Calculated properties

compound  case  method  remark  result
interstitial O in amorphous In-Zn oxide (In:Zn = 1:3)  at a site where it rests at charge 0 as a peroxide ion, with O bonded to Zn at 1.98 Å, Zn at 2.00 Å, and O bonded to Zn at 1.99 Å, In at 2.14 Å, Fermi level at the conduction band minimum, against ½O2  r²SCAN  a learned potential made the glass; not checked against measurements, and a related check on crystals missed; a single hole may be bound too weakly; one site in one model; includes a lasting rearrangement of the glass  energy of formation for charge state -1 0.45 eV
SiH2I on CoSi(100), Co/Si-terminated, precovered with EtCp at 1.9 nm⁻²  simulation cell of 1.56 nm² in the surface plane  rev-vdW-DF2  this method missed its lab check on clean surfaces  formation energy referenced to gas-phase SiH4, HI and H2 -2.80 eV